DFT results

DFT (r2SCAN) run on CuAl3 [P42/n] finished: atomic volume = 15 Å^3/atom